DFT results

Within r2SCAN+U, Cs2 F5 Mn1 (P4/mmm) (at 300 K) is found to have an ω at 50% κph accumulation (100 nm grains) of 56 1/cm and an ω at 90% κph accumulation (100 nm grains) of 301 1/cm. Within r2SCAN+U, magnesium manganite (MgMn2O4) (I41/a) is found to have an average on-site IFC (Mg) of 179 N/m, an average on-site IFC (Mn) of 323 N/m and an average on-site IFC (O) of 206 N/m. Ga1 In2 O6 V1 (R3) (at 300 K) was studied in r2SCAN+U, where its 50% quantile of the κL-weighted phonon frequency distribution equals 67 1/cm and its 90% quantile of the κL-weighted phonon frequency distribution equals 150 1/cm. Ag2 S3 Si1 (Cc) was studied in r²SCAN (remark: without LO-TO splitting), where its highest phonon wavenumber at q = 0 (without LO–TO splitting) equals 576 1/cm.